[HSE06] K4LiAg3Se4 (I-42m, no. 121) (remark: doubtful: it includes the strain energy of another functional's geometry): energy relative to the composition-weighted average of KAgSe and KLiSe in their P4/nmm forms = -2.593 meV per atom